Ga3HfPt4Y2 in P-4m2, No. 115 by r²SCAN → average Bader volume per Y atom 15.6 Å3, average Bader volume per Hf atom 14.3 Å3, average Bader volume per Pt atom 24.9 Å3, average Bader volume per Ga atom 14.8 Å3
MgPu2Rb2Se6 in C2/m, No. 12 by r2SCAN+rVV10 → average Bader volume per Rb atom 29.2 Å3, average Bader volume per Mg atom 6.5 Å3, average Bader volume per Pu atom 19.9 Å3, average Bader volume per Se atom 38.4 Å3
Ca2In8Mg in P4/mmm, No. 123 by r²SCAN → average Bader volume per Ca atom 14.7 Å3, average Bader volume per Mg atom 6.9 Å3, average Bader volume per In atom 31.4 Å3
BaPtCm2O5 in P4/mbm by r²SCAN → average Bader volume per Ba atom 22.7 Å3, average Bader volume per Pt atom 18.4 Å3, average Bader volume of Cm 16.0 Å3, average Bader volume per O atom 12.2 Å3
SrPd5Sn2 in Immm by r²SCAN → average Bader volume per Sr atom 19.0 Å3, average Bader volume per Pd atom 20.3 Å3, average Bader volume per Sn atom 19.7 Å3
AgCuMg4Pd2 in R-3m, No. 166 by r²SCAN → average Bader volume per Mg atom 5.8 Å3, average Bader volume per Pd atom 28.9 Å3, average Bader volume per Cu atom 22.6 Å3, average Bader volume per Ag atom 25.7 Å3
CaO6PtSb in P-31c, No. 163 by r²SCAN → average Bader volume per Ca atom 12.2 Å3, average Bader volume per Pt atom 12.0 Å3, average Bader volume per Sb atom 9.3 Å3, average Bader volume per O atom 14.1 Å3
Ga16Ir3Y4 in P4/mmm, No. 123 by r²SCAN → average Bader volume per Y atom 15.4 Å3, average Bader volume per Ir atom 23.1 Å3, average Bader volume per Ga atom 17.8 Å3
Au2InGa in C2/m by r²SCAN → average Bader volume per Au atom 25.1 Å3, average Bader volume per In atom 19.1 Å3, average Bader volume per Ga atom 14.0 Å3
AgAlGe2Sr in I-4m2, No. 119 by r²SCAN → average Bader volume per Sr atom 19.2 Å3, average Bader volume per Ag atom 21.7 Å3, average Bader volume per Al atom 11.8 Å3, average Bader volume per Ge atom 27.1 Å3
YScPdAg in P4mm by r²SCAN → average Bader volume per Y atom 16.4 Å3, average Bader volume per Sc atom 11.6 Å3, average Bader volume per Pd atom 27.2 Å3, average Bader volume per Ag atom 27.7 Å3
BaF3 in P21/m by r²SCAN → average Bader volume per Ba atom 22.3 Å3, average Bader volume per F atom 13.1 Å3